Computed values

SevenNet-l3i5 (machine-learned potential) gives Sr2MoCdO6 (No. 225) a lowest Γ-point phonon frequency excluding acoustic modes (imaginary reported as negative) of -186.8 cm⁻¹.
DFT-PBEsol gives FeIr6Cu (No. 123) a lowest Γ-point phonon frequency excluding acoustic modes (imaginary reported as negative) of 86.08 cm⁻¹.
DFT-r2SCAN gives MoIrRu3Ni3 (No. 115) a lowest Γ-point phonon frequency excluding acoustic modes (imaginary reported as negative) of 108.3 cm⁻¹.
PET-MAD-S 1.6 (machine-learned potential) gives ordered Hf0.75Zr0.25N (No. 221) a lowest Γ-point phonon frequency excluding acoustic modes (imaginary reported as negative) of 113.5 cm⁻¹.
GFN1-xTB (tight binding) gives Pd7Al (No. 225) a lowest Γ-point phonon frequency excluding acoustic modes (imaginary reported as negative) of 65.83 cm⁻¹.
DFT-PBEsol gives Si (No. 12) a lowest Γ-point phonon frequency excluding acoustic modes (imaginary reported as negative) of 67.89 cm⁻¹.
DFT-PBEsol gives Ti2GaC (R3m) a lowest Γ-point phonon frequency excluding acoustic modes (imaginary reported as negative) of 116.8 cm⁻¹.
DFT-HSE06 gives ScRuC2 (No. 129) a lowest Γ-point phonon frequency excluding acoustic modes (imaginary reported as negative) of 89.03 cm⁻¹.
DFT-PBEsol predicts that V2Cu3Pd3 (Fmmm) has a lowest Γ-point phonon frequency excluding acoustic modes (imaginary reported as negative) of 83.55 cm⁻¹.
EAM (force field) predicts that Mg2CuAl (No. 194) has a lowest Γ-point phonon frequency excluding acoustic modes (imaginary reported as negative) of 32.20 cm⁻¹.
SevenNet-0 (machine-learned potential) predicts that Ag2Cr2O7 (C2/m) has a lowest Γ-point phonon frequency excluding acoustic modes (imaginary reported as negative) of 15.55 cm⁻¹.
DFT-PBEsol gives RbLuTe2 (No. 194) a lowest Γ-point phonon frequency excluding acoustic modes (imaginary reported as negative) of 26.17 cm⁻¹, a mean electronic dielectric constant ε∞ of 6.926, an isotropically averaged refractive index n(λ → ∞) of 2.632 and an optical birefringence (extraordinary minus ordinary) of -0.415.
PET-OMat-S (machine-learned potential) predicts that Be4ZnTe5 (R-3m) has a lowest Γ-point phonon frequency excluding acoustic modes (imaginary reported as negative) of -94.11 cm⁻¹.
MACE-MPA-0 (machine-learned potential) predicts that BaAl2ZrO6 (No. 123) has a lowest Γ-point phonon frequency excluding acoustic modes (imaginary reported as negative) of -215.3 cm⁻¹.
DFT (LDA) predicts that C24H12B2N4S4 (No. 2) has a lowest Γ-point phonon frequency excluding acoustic modes (imaginary reported as negative) of 34.53 cm⁻¹.
PET-OMat-S (machine-learned potential) predicts that NaCaTlSn (No. 216) has a lowest Γ-point phonon frequency excluding acoustic modes (imaginary reported as negative) of 41.34 cm⁻¹.
DFT-PBEsol predicts that hcp Pd (No. 194) has a lowest Γ-point phonon frequency excluding acoustic modes (imaginary reported as negative) of 71.51 cm⁻¹.
MACE-MPA-0 (machine-learned potential) gives Ru7Ge4 (No. 44) a lowest Γ-point phonon frequency excluding acoustic modes (imaginary reported as negative) of 67.57 cm⁻¹.
DFT-PBEsol predicts that Au2In2SnSb (No. 160) has a lowest Γ-point phonon frequency excluding acoustic modes (imaginary reported as negative) of 32.02 cm⁻¹.
DFT-PBEsol predicts that ZrNi2Sb2 (No. 139) has a lowest Γ-point phonon frequency excluding acoustic modes (imaginary reported as negative) of 82.13 cm⁻¹, a reflectance at 589 nm of 50.89 %, a real part of the complex refractive index at 589 nm of 3.043, an imaginary refractive index (589 nm) of 2.905, a real part of the complex refractive index at 193 nm of 1.635 and an imaginary refractive index (193 nm) of 2.391.
DFT-PBEsol predicts that delafossite CuInO2 has a lowest Γ-point phonon frequency excluding acoustic modes (imaginary reported as negative) of 125.4 cm⁻¹.
PET-OMat-S (machine-learned potential) predicts that MnZnSc4Se8 (No. 216) has a lowest Γ-point phonon frequency excluding acoustic modes (imaginary reported as negative) of 65.34 cm⁻¹.
PET-OMat-S (machine-learned potential) predicts that Au2GeSe3 (No. 44) has a lowest Γ-point phonon frequency excluding acoustic modes (imaginary reported as negative) of 22.31 cm⁻¹.
PET-OMat-S (machine-learned potential) predicts that Y2ZrCu6 (No. 191) has a lowest Γ-point phonon frequency excluding acoustic modes (imaginary reported as negative) of 84.99 cm⁻¹.